DD-RSH-CAM run on ceria (ceric oxide) (space group Fm-3m, cubic), platinum substitutional on cerium (Pt_Ce) (remark: spin-orbit coupling matters here, and is left out; less sure for a partly filled d or f shell; r2SCAN misplaces the host's 4f levels; an unsure finite-size correction) finished: E(+6/+2) - E_VBM = 1.61 eV, E_CBM - E(+6/+2) = 3.53 eV
HSE06 hybrid DFT run on hafnium zirconate (space group Pc, monoclinic), tungsten substitutional on hafnium (W_Hf), polar orthorhombic phase, Hf and Zr in alternate (001) planes, charge +1, spin 1/2, about C1 symmetry, nucleus: Zr with 7 O at 2.03 to 2.28 Å, 3.49 Å from the atom with the most spin (remark: hardly checked against measurements for such a metal; the isotropic part is numerically unsure by about 3 MHz; the isotropic part lacks core polarization) finished: A(⁹¹Zr) principal value (smallest in magnitude) = -7.62 MHz, ⁹¹Zr hyperfine interaction tensor eigenvalue of second-largest magnitude = -8.31 MHz, largest-magnitude principal value of the ⁹¹Zr hyperfine tensor = -9.08 MHz
transition-state theory on ωB97M-V//r2SCAN+rVV10 run on amorphous Ta2O5 with 4.7 OH per nm², reaction O-H* + O-TiCl3* → (O)2TiCl2* + HCl (later ligand exchange; following O-H* + TiCl4 → O-TiCl3* + HCl; the grafted Ti is bonded to two O and one OH of the surface), 1.27 nm² cell (remark: r2SCAN+rVV10 missed its lab check on barriers; may be largely strain; one patch of a glass that a learned potential made) finished: log10 k (k in s⁻¹) at 100 °C = 1.0, log10 k (k in s⁻¹) at 200 °C = 3.5, log10 k (k in s⁻¹) at 300 °C = 5.0, log10 k (k in s⁻¹) at 400 °C = 6.1
HSE06 + transition-state theory with r2SCAN prefactors run on Cl on O's site in amorphous In-Ga-Zn oxide (In:Ga:Zn = 2:1:1), mean over sites (remark: a learned potential made the glass; not checked against measurements; a lower hop is often missed; one hop doesn't show how mobile it is) finished: lg of the lowest-barrier Cl migration-hop rate in s⁻¹, charge +1, at 100 °C = -10.7, lg of the lowest-barrier Cl migration-hop rate in s⁻¹, charge +1, at 250 °C = -4.0, lg of the lowest-barrier Cl migration-hop rate in s⁻¹, charge +1, at 400 °C = -0.2
optB88-vdW//rev-vdW-DF2 run on SiH3N(CH3)2 adsorbed on Co/Si-terminated CoSi(100) precovered with 3.4 N(CH3)2 per nm², 1.17 nm² cell (remark: the same calculation in rev-vdW-DF2 missed its lab check on clean surfaces; the layer rearranges into a higher form than its reference, and a lower one may exist; it may split as it lands) finished: E_ads (negative if bound) = -1.14 eV
r2SCAN ΔSCF on r2SCAN+rVV10 geometries run on HfO2(001) (monoclinic, clean surface), surface Hf atom (bonded to 6 O; 0.8 Å below the adsorbate-free surface's top heavy atom) beside intact adsorbed HCOOH, coverage 0.95 per nm² (remark: its lab check passed, but had no case like this; the surface is metastable, as it has a lower form; at best metastable, as a reacted form is lower; a bond of the surface opens; less sure for a transition metal in a compound) finished: Hf 4f7/2 core-level shift with respect to the substrate line = 0.18 eV, initial-state Hf 4f7/2 chemical shift referenced to the substrate signal = 0.01 eV, final-state (screening) contribution to the Hf 4f7/2 binding energy shift from the substrate line = 0.17 eV
harmonic transition-state theory on rev-vdW-DF2 run on Rh(hfac)(CO)2* → Rh(hfac)(CO)* + CO* on Rh(111) with 11.4 Al atoms nm⁻² preadsorbed, 1.57 nm² cell, hfac: hexafluoroacetylacetonate (remark: this method missed its lab check on clean surfaces' barriers; the layer has a lower arrangement that the search missed; the surface itself rearranges; the search may have missed a lower arrangement of the layer; may be too fast, as any rise to the separated fragments isn't counted) finished: log10 of the reactive uptake coefficient per gas-surface collision at T = 300 °C = 0.0
r2SCAN molecular dynamics run on hydrogen-terminated silicon (100)-(2×1) with singly capped dimer atoms and 6.8 × 10¹⁴ cm⁻² of iodine in place of hydrogen, recoil ejection of SiI from the surface, kick along the outward normal to the group SiI as a whole, which has 3 Si-Si bonds to the surface and whose Si lies 2.45 Å below the highest atom, 1.18 nm² cell at 0 K, one trajectory after a recoil of 27.43 eV, the departing fragment being the kicked atoms with any ligands that hung on them, less any that have broken away finished: restoring (binding) force on the ejecting fragment at 9.01 fs = 3.14 eV/Å, restoring (binding) force on the ejecting fragment at 18.32 fs = 4.27 eV/Å, restoring (binding) force on the ejecting fragment at 27.76 fs = 2.69 eV/Å, restoring (binding) force on the ejecting fragment at 37.35 fs = 1.76 eV/Å, restoring (binding) force on the ejecting fragment at 47.11 fs = 1.53 eV/Å, restoring (binding) force on the ejecting fragment at 57.09 fs = 1.49 eV/Å
RPBE run on F diffusion along the coincidence interface of Rh(111) with TiN(001), matched at 16:11 surface cells, rotated by 4.3°, TiN strained by 2.4% and -0.8% (remark: the same calculation in r2SCAN missed its lab check; an idealized interface) finished: ΔE_sub of F relative to the most stable F state there = 0.00 eV, relative energy of the substitutional F–vacancy pair on Rh sites, referenced to the most stable F state there = 0.45 eV, interstitial F energy relative to the most stable F site there = 1.32 eV
r2SCAN meta-GGA run on wurtzite aluminium nitride, gallium–nitrogen defect pair (Ga_Al–N_i), charge -3 (remark: such values missed their lab check, which had only other elements) finished: initial-state Al 2p core-level binding energy shift relative to the pristine crystal, averaged over 2 atoms at 2.1 Å from the defect center (lower value of 2 inequivalent site types at that distance) = -1.84 eV, average initial-state Al 2p core-level shift (CLS, binding-energy scale) from pristine bulk for 2 atoms in the shell 2.1 Å from the defect center, higher in value of the shell's 2 environments = -1.46 eV, initial-state ΔBE(Al 2p) vs. defect-free crystal (single atom at r = 3.1 Å from defect center) = -1.77 eV, initial-state ΔBE(Al 2p) vs. defect-free crystal (single atom at r = 4.4 Å from defect center) = -0.95 eV
r2SCAN+rVV10 run on ZrO2(-111) (monoclinic, clean surface), surface Zr atom (bonded to 5 O, and to C of the adsorbate; 1.0 Å below the adsorbate-free surface's top heavy atom) beside reacted CF2 (split into CF (on O and Zr) and F (on Zr)), coverage 0.75 per nm² (remark: other products may be lower) finished: shortest Zr–O bond length = 2.01 Å, maximum bond distance r_max(Zr–O) = 2.28 Å, r(Zr_surf–C_ads) = 2.33 Å
DFT-LDA run on perovskite BaZrO3 with 1 Mg for Zr and 1 O vacancy in 8 formula units, lowest arrangement found, stress-free, space group Cm (remark: not checked against measurements) finished: theoretical VBM–CBM gap = 2.94 eV